DFT results

polar o-phase of Hf$_{0.5}$Zr$_{0.5}$O$_{2}$ (Pca2₁), (011) growth plane, -1% biaxial strain, disorder represented by a single quasi-random Hf$_{16}$Zr$_{16}$O$_{64}$ supercell
functional: r²SCAN+rVV10
density: 8.362 g/cm³
effective polar phonon wavenumber: 318 cm⁻¹

amorphous In-Ga-Zn-O (In:Ga:Zn = 1:1:4), Zn atom (bonded to 4 O; 2.04 Å from the defect) at an O vacancy (charge +2; the missing O was bonded to 4 Zn; nearest metals Zn at 2.0 Å, Zn at 2.1 Å, Zn at 2.2 Å, Zn at 2.8 Å and Zn at 3.3 Å)
functional: DFT (r2SCAN)
remark: such values missed their lab check; a learned potential made the glass
zinc-67 quadrupolar coupling C_Q: -13.9 MHz
EFG tensor asymmetry: 0.81

OH-terminated amorphous SiO$_{2}$ (4.1 OH nm⁻²), S atom (in a molecule with no bond to the surface; bonded to H and C; accepting 2 H bonds from O) of intact adsorbed BuSH, adsorbed at an areal density of 0.69/nm²
functional: r²SCAN on r²SCAN+rVV10 geometries
remark: one small patch, and a learned potential made the glass; the surface is metastable, as it has a lower form
initial-state Bader charge of S (no core hole): -0.04 e
Bader atomic charge q(S) in the core-hole final state, hole charge counted: -0.05 e
Bader electron gain ΔN of the adsorbate in response to core ionization (overestimates the transferred charge): 0.11

Si in place of one Co atom 4.1 Å below the Al/Co-terminated CoAl(110) surface
functional: RPBE on rescaled rev-vdW-DF2 geometries
remark: the same calculation in rev-vdW-DF2 missed its lab check on pure metals
Si-on-Co substitutional formation energy E$_{form}$ with chemical potentials from the elemental solids (Co ferromagnetic): 2.07 eV

amorphous In-Ga oxide (In:Ga = 1:2), O atom (bonded to 1 In and 2 Ga; 2.60 Å from the defect) at interstitial H (charge +1; as a hydroxyl; nearest metals Ga at 2.4 Å, Ga at 2.5 Å, In at 2.6 Å, In at 2.9 Å and In at 3.1 Å)
functional: LAK on r²SCAN geometries
remark: such values missed their lab check; a learned potential made the glass
¹⁷O C_Q: 5.69 MHz

Br-adsorbed Al(111) (θ = 4.8 Br/nm², initially adsorbate-free surface), reaction HBr(g) → Br(surface) + 1/2 H2(g), 0.83 nm^2 surface supercell
functional: rev-vdW-DF2//r²SCAN+rVV10
remark: r2SCAN+rVV10 missed its lab check; a rebuilt layer, which a real surface needn't reach
coverage-averaged reaction energy, 0 → this coverage: -1.35 eV

clean NiAl(110), surface Al atom (bonded to 6 Ni and 4 Al, and to In of the adsorbate; 0.1 Å below the adsorbate-free surface's top heavy atom; one of 2 alike) beside reacted InMe3 (split into C2H6In (on Al and Ni) and CH3 (on Al and Ni)), adsorbed at an areal density of 1.08/nm²
functional: r²SCAN ΔSCF on r²SCAN+rVV10 geometries
remark: its lab check passed, but had no case like this; other products may be lower
aluminum 2p3/2 core-electron binding energy shift (ΔCEBE) from the same level in the substrate: -0.03 eV
initial-state contribution to the Al 2p3/2 core-level shift relative to the substrate peak: 0.22 eV
final-state contribution to the Al 2p3/2 core-level shift relative to the substrate peak: -0.25 eV

gas-phase dissociative electron attachment e⁻ + MoMe(CO) → Mo(CO) + CH3⁻
functional: CCSD(T)//ωB97X-D3(BJ)
remark: not checked against measurements
thermodynamic threshold energy at 0 K: 2.60 eV

Si0.5Ge0.5(100)-(2×1), with one H on each dimer atom, band of the Ge-H stretch of GeH bonded to two Ge and Si (one mode per cell) at the reacting site after the step Si-H* + Hf(NMe2)4 → Si-Hf(NMe2)3* + HNMe2, 1.2 nm² cell
functional: DFT (PBEsol)
remark: not checked against measurements; one random arrangement of the alloy; the product may have lower forms
surface-normal component of the infrared intensity per cell: 18 km/mol

gaseous CH2ClBr⁺, doublet, cation of: bromochloromethane
functional: ωB97X-D3(BJ)
C–H distance (center to ligand): 1.085 Å
C–Cl distance: 1.754 Å
C–Br distance: 1.933 Å
angle Br-C-Cl: 91 deg
angle Br-C-H: 111 deg
angle Cl-C-H: 112 deg

monoclinic indium gallium zinc oxide (InGaZnO$_{4}$) [P2/m, no. 10], pair made of a nitrogen substitutional on oxygen and a vacancy on the oxygen sublattice ($\mathrm{N_{O}}$–$\mathrm{V_{O}}$), Ga and Zn ordered in rows, charge 0, spin 1/2, on the O site with 2 Ga and 2 Zn at a mean 1.99 Å and the O site with 2 Ga and 2 Zn at a mean 2.03 Å, about C1 symmetry, nucleus: In with 6 O at 2.14 to 2.22 Å, 3.6 Å from the atom with the most spin
functional: DD-PBE0 on HSE06 geometries
remark: this charge is never the stable one; the sign means little, as η is near 1
NQCC of ¹¹⁵In: 152 MHz

gaseous Ni(CO)3(OH2), name: aquatricarbonylnickel
functional: binary-encounter-Bethe (BEB) theory on Hartree-Fock orbitals with an ωB97M-V threshold
remark: not checked against measurements; its ionization threshold is unsure; Hartree-Fock's electronic state may differ from DFT's
Maxwellian-averaged ionization rate coefficient at an electron temperature of 2 eV: 2.8e-16 m³/s
Maxwellian-averaged ionization rate coefficient at an electron temperature of 3 eV: 1.8e-15 m³/s
Maxwellian-averaged ionization rate coefficient at an electron temperature of 5 eV: 1.1e-14 m³/s
Maxwellian-averaged ionization rate coefficient at an electron temperature of 10 eV: 6.6e-14 m³/s

pristine (110) facet of Mo, ordered monolayer of the carboxylic acid C9H18O2 (R-COOH → RCOO* + ½ H2, R = octyl), packing density 3.58 molecules/nm², 1 per supercell
functional: optB88-vdW on rev-vdW-DF2 geometries
remark: not checked against measurements; a carboxylate has bent over, and binds through its carbon too
energy change per molecule on reaction of the gas with the uncoated surface (negative if energy is released): -3.26 eV

F-terminated β-Ga$_{2}$O$_{3}$(010) (11.6 F/nm²), reaction Ga* + F* + CH3COOH(g) → Ga(CH3COO)* + HF(g) at a top Ga atom (originally bonded to 3 F and 2 O), 1.37 nm^2 surface supercell
functional: RPBE//r²SCAN+rVV10
remark: not checked against measurements; the surface is metastable, as it has a lower form
reaction energy of the ligand uptake step: -0.54 eV

the gas-phase reaction AlCl(NH2)2 → Al(NH2)2 + Cl
functional: ωB97M(2)//PBE0-D3(BJ)
remark: not checked against measurements
bond dissociation energy at 298 K (as an enthalpy): 508.3 kJ/mol

gaseous SiH2(CH3)2, 10 Pa in N$_{2}$ diluent (100 Pa)
functional: unimolecular rate theory on ωB97M-V//PBE0-D3(BJ)
remark: this method missed its lab check on main-group rates; faster routes may be missing
log10 of the summed rate of all one-step unimolecular decomposition pathways in s⁻¹ at 100 °C: -25.1
log10 of the summed rate of all one-step unimolecular decomposition pathways in s⁻¹ at 200 °C: -16.9
log10 of the summed rate of all one-step unimolecular decomposition pathways in s⁻¹ at 300 °C: -11.6
log10 of the summed rate of all one-step unimolecular decomposition pathways in s⁻¹ at 400 °C: -7.8
thermal decomposition temperature, defined by k = 0.01 s⁻¹ for total one-step unimolecular decomposition: 645 °C

bare Si(001)-2×1 surface, reaction SiH4(g) → SiH3* + H* (dissociative adsorption) at neighbouring atoms of two dimers in one row (bare Si and bare Si), periodic surface cell, 2.36 nm²
functional: transition-state theory on rev-vdW-DF2//r²SCAN+rVV10
remark: r2SCAN+rVV10 missed its lab check on barriers; a state with two lone dangling bonds may have a lower, spin-polarized form
log10 of the surface reaction rate constant in s⁻¹, starting from the adsorbed state, at 800 °C: 10.7
log10 of the surface reaction rate constant in s⁻¹, starting from the adsorbed state, at 1000 °C: 11.0

ZnEt2 adsorbed on TiN(111), with a full layer of O in the places of the next N, molecular adsorbate, areal density 0.68 nm⁻²
functional: r²SCAN+rVV10
remark: an idealized termination
net charge of the adsorbed species by Bader partitioning: 0.10 e
ΔWF on adsorption: -0.18 eV

monoclinic hafnium dioxide, hafnium self-interstitial ($\mathrm{Hf_{i}}$), M$_{tot}$ = 1 μ_B at q = +1, M$_{tot}$ = 0 μ_B at q = 0, metastable state at q = +1
functional: DFT (r2SCAN)
remark: such values missed their lab check
lattice relaxation energy in charge state +1, starting from the relaxed structure of charge state 0: 0.70 eV
electron–phonon coupling strength (Huang–Rhys factor) in charge state +1, from the geometry of charge state 0: 24
effective mode energy in charge state +1, one-dimensional +1/0 configuration coordinate: 21 meV
lattice relaxation energy in charge state 0, starting from the relaxed structure of charge state +1: 0.65 eV
electron–phonon coupling strength (Huang–Rhys factor) in charge state 0, from the geometry of charge state +1: 21
effective mode energy in charge state 0, one-dimensional +1/0 configuration coordinate: 21 meV

gas-phase dissociative ionization e⁻ + SiCl4(NHMe2) → SiCl4 + HNMe2⁺ + 2 e⁻
functional: B2GP-PLYP-D3(BJ)//ωB97X-D3(BJ)
remark: not checked against measurements
thermodynamic threshold energy at 0 K: 8.35 eV

theta-aluminium oxide [C2/m, no. 12], pair made of a silicon substitutional on aluminum and a vacancy on the aluminum sublattice ($\mathrm{Si_{Al}}$–$\mathrm{V_{Al}}$), at the energy minimum of the migration path
functional: DFT (PBEsol)
remark: a rival form or path lies close; not checked against measurements
relaxation volume at charge -2, Fermi level at the top of the valence band: -2.4 Å^3
relaxation volume (charge state -2, electron reservoir at the CBM): -16.8 Å^3

the reaction BH3* → BH2* + H* on Ru(10-15)
functional: RPBE//rev-vdW-DF2
remark: not checked against measurements
ΔE$_{rxn}$ (species adsorbed separately): -0.46 eV

InF$_{3}$(01$\bar{1}$2), ligand transfer F* + Sn(acac)2 → acac* + SnF(acac), which hands acac to a top In atom (originally bonded to 6 F), 1.17 nm^2 surface supercell
functional: HSE06-D3(BJ)//r²SCAN+rVV10
remark: not checked against measurements
ΔE (separated reactants → separated products): -0.64 eV

monoclinic zirconium oxide [P2$_{1}$/c, no. 14], selenium substitutional on oxygen ($\mathrm{Se_{O}}$), lowest-energy configuration for each charge state
functional: hybrid DFT (HSE06)
remark: not checked against measurements
(+2/0) thermodynamic transition level above the valence band edge: 2.41 eV
dε(+2/0)/dP, referenced to the VBM: -18 meV/GPa
pressure coefficient of E$_{C}$ − ε(+2/0): 15 meV/GPa

C$_{2}$H$_{5}$(a) → C$_{2}$H$_{4}$(a) + H(a) on the Si-terminated (112) face of the tetragonal polymorph of WSi$_{2}$
functional: RPBE//rev-vdW-DF2
intrinsic activation energy of the surface step, from the adsorbed reactant: 1.94 eV

antipolar Pbca HfO$_{2}$ co-doped with 3.12% La and 3.12% Al on the cation sublattice and charge-compensated by 1.56% vacancies on the O sublattice, 0 GPa, Hf$_{30}$LaAlO$_{63}$ quasirandom supercell, single configuration
functional: r²SCAN+rVV10
average AIM (Bader) charge of La: 2.12 e
average AIM (Bader) charge of Hf: 2.73 e
average AIM (Bader) charge of Al: 2.59 e
average AIM (Bader) charge of O: -1.37 e

organosilicate glass (SiCOH) with CH2 as a quarter of its bridges (modelled as Si32C16O48H32), reaction Si-C + H2O → Si-OH + H-C of one molecule with one Si-C bond, at one 1.86 Å bond picked as typical, with the attacked Si bonded to 3 O and 1 C, and the leaving C to 2 H and 2 Si at angles of 106°, 109° and 117° to the bond
functional: rev-vdW-DF2 on r²SCAN+rVV10 geometries
remark: not checked against measurements; the glass is a bond-switching model
E(pre-reaction complex) − E(empty glass) − E(free molecule): -0.37 eV

dissociation of adsorbed I2 into 2 adsorbed I atoms on Al/Sc-terminated Al$_{3}$Sc(111)
functional: r²SCAN+rVV10//rev-vdW-DF2
remark: the same calculation in rev-vdW-DF2 missed its lab check; no saddle, as the path falls straight to the products; a reactant or product has no intact minimum
apparent barrier along the proposed path, referenced to the gas-phase reactant: -1.76 eV

clean (110) surface of tungsten, tetrakis(dimethylamido)zirconium adsorbed on a full inhibitor layer of (dimethylamino)trimethylsilane (bound by SiMe3(NMe2) → SiC5H14N* + ½ H2; 2.0 per nm²), in-plane cell area 1.48 nm², pressure of the gas 10 Pa
functional: transition-state theory on r²SCAN+rVV10
remark: not checked against measurements; with estimated vibrations
log10 of the equilibrium fractional coverage by the intact molecule at 250 °C, ignoring reactions: -9.2

interstitial H near the interface of amorphous Al2O3 on amorphous SiO2, 3.6 Å into the amorphous SiO2 from interface 2, bonded to 1 O at charge +1, bonded to 1 Si at charge -1
functional: HISS
remark: one site in one model; shallow levels aren't counted
q(E$_{F}$ = E$_{VBM}$), a-Al$_{2}$O$_{3}$: 1 e
thermodynamically stable charge state for E$_{F}$ at the a-Al$_{2}$O$_{3}$ CBM: -1 e

hydrogen-terminated 4H-SiC (0001) with bilayer-height steps, reaction Al(CH3)3(g) + H* → Al(CH3)2* + CH4(g) (exchange with a surface group; the two bonds swap partners) at a surface C atom at a step's edge, periodic surface cell, 2.62 nm²
functional: transition-state theory on ωB97M-V//r²SCAN+rVV10
remark: not checked against measurements
base-10 logarithm of the per-site rate (s⁻¹, per free site) of barrier crossing from the gas at 1 Torr and 1100 °C: -4.9
base-10 logarithm of the per-site rate (s⁻¹, per free site) of barrier crossing from the gas at 1 Torr and 1350 °C: -3.9
base-10 logarithm of the per-site rate (s⁻¹, per free site) of barrier crossing from the gas at 1 Torr and 1600 °C: -3.2
log10 of the surface reaction rate constant in s⁻¹, starting from the adsorbed state, at 1100 °C: 5.1
log10 of the surface reaction rate constant in s⁻¹, starting from the adsorbed state, at 1350 °C: 6.3
log10 of the surface reaction rate constant in s⁻¹, starting from the adsorbed state, at 1600 °C: 7.1

amorphous SrTiO$_{3}$ with one added Cu atom, charge state +2, E$_{F}$ at midgap, averaged over the lowest-energy site of each cell
functional: DD-PBE0 on r²SCAN geometries
remark: not checked against measurements; a learned potential made the glass
dissolution energy with respect to a free Cu atom: -2.79 eV